[r2SCAN] amorphous Ta54Si34Ti12 oxide (remark: a learned potential made the glass): static dielectric constant = 11.614